Computed values

## cubic CsN4NbRbV [F-43m]
PBEsol results
birefringence Δn (ne − no): 0.000

## cubic boron monophosphide
PBEsol results
birefringence Δn (ne − no): 0.000